Simulation summary

DFT (r2SCAN) run on Pt2Si in P63/mmc, on the lattice of Ni2Si finished: density of states within about 0.2 eV of the Fermi energy = 0.318 states/eV per atom